We ran r²SCAN+rVV10 + transition-state theory with a kT/h prefactor on a near-interface Si dangling-bond defect backed by one N and two C at nitrided SiO2 on 4H-SiC(11-20) (0.6 Å into the 4H-SiC from interface 1, total charge 0, reaction: Si• + H2O → Si-OH + H) (remark: one path at one site in one model; the bonds that change differ from those named; the reactants have a lower arrangement; not checked against measurements) and found that its log10 of the zero-point-corrected forward rate per second (at 125 °C) is 7.0 and its log10 of the zero-point-corrected forward rate per second (at 400 °C) is 9.6. We ran HISS + transition-state theory with a kT/h prefactor on a Ga dangling bond back-bonded to three As atoms near the Al2O3/In0.5Ga0.5As(110) interface (1.2 Å into the In0.5Ga0.5As from interface 1, the upper (110) face of In0.5Ga0.5As against Al2O3, total charge +1, reaction: Ga-H + H in a bond of the channel → bare Ga + H2) (remark: one path at one site in one model; the bonds that change differ from those named; the reactants have a lower arrangement; not checked against measurements) and found that its log10 of the zero-point-corrected forward rate per second (at 125 °C) is 2.5 and its log10 of the zero-point-corrected forward rate per second (at 400 °C) is 7.0. We ran r²SCAN+rVV10 + transition-state theory with a kT/h prefactor on a normal Si-Si linkage near the interface of Si-lattice-matched strained Si0.75Ge0.25(001) with SiO2 (1.6 Å into the Si0.75Ge0.25 from interface 1, total charge 0, reaction: Si-Si + H2S → Si-SH + H-Si) (remark: one path at one site in one model; an end point may not be fully relaxed; more than one step, with one saddle converged; the reactants have a lower arrangement; not checked against measurements) and found that its log10 of the zero-point-corrected forward rate per second (at 125 °C) is -12.4 and its log10 of the zero-point-corrected forward rate per second (at 400 °C) is -1.8. We ran HISS + transition-state theory with a kT/h prefactor on an N vacancy near the interface of Si3N4 on the polar faces of Al0.25Ga0.75N (1.8 Å into the amorphous Si3N4 from interface 2, the N face, (000-1), of Al0.25Ga0.75N against Si3N4, total charge +2, reaction: H in the N vacancy → the vacancy + H on a nearby anion) (remark: one path at one site in one model; not checked against measurements) and found that its log10 of the zero-point-corrected forward rate per second (at 125 °C) is -27.9, its log10 of the zero-point-corrected forward rate per second (at 400 °C) is -11.0, its log10 of the zero-point-corrected reverse rate per second (at 125 °C) is -3.1 and its log10 of the zero-point-corrected reverse rate per second (at 400 °C) is 3.7.